Simulation summary

Compound & Space group & Case & Method & Mean lateral strain ε$_{lat}$ [%] \\
\hline
LuScO$_{3}$ & R3m & +1.5% uniaxial strain along [0001] & GGA-PBEsol & -0.388 \\
MnCo$_{2}$ & P$\bar{3}$m1 & +1% uniaxial strain along [1-100] & GGA-PBEsol & -0.246 \\
NiCu$_{8}$Sb$_{3}$ & I$\bar{4}$m2 & +1% uniaxial strain along [001] & GGA-PBEsol & -0.342 \\
ScAlO3 & R3c & +1% uniaxial strain along [1-100] & r²SCAN & -0.315 \\
Ga$_{2}$TeSe & P$\bar{3}$m1 & -3.6% uniaxial strain along [0001] & PBE+D3(BJ) & 0.513 \\
Tl$_{2}$CdSnTe$_{4}$ & I$\bar{4}$2m & +1.5% uniaxial strain along [110] & GGA-PBE & -0.335 \\
TiCr$_{3}$Al$_{2}$C$_{2}$ & P3m1 & -2.4% uniaxial strain along [11-20] & GGA-PBEsol & 0.508 \\
SrRuO3 & I4/mcm & +1% uniaxial strain along [001] & GGA-PBE & -0.289 \\
CdHgSSe & R3m & +1.6% uniaxial strain along [0001] & GGA-PBEsol & -0.494 \\
Sn3N4 & P31c & -2.4% uniaxial strain along [1-100] & GGA-PBEsol & 0.782 \\
GaSb & I$\bar{4}$m2 & -1.5% uniaxial strain along [110] & GGA-PBEsol & 0.312 \\
GeSiO$_{4}$ & I4$_{1}$md & +1.5% uniaxial strain along [001] & GGA-PBEsol & -0.492 \\
Cs$_{2}$GeCl$_{3}$I$_{3}$ & R3m & +1.5% uniaxial strain along [0001] & GGA-PBEsol & -0.220 \\
PdHfO$_{3}$ & R$\bar{3}$ & +1% uniaxial strain along [0001] & GGA-PBE & -0.281 \\
HfSiC2 & P3m1 & +2% uniaxial strain along [0001] & GGA-PBEsol & -0.650 \\
Sc$_{4}$AlN$_{5}$ & R$\bar{3}$m & +2.4% uniaxial strain along [0001] & GGA-PBEsol & -0.386 \\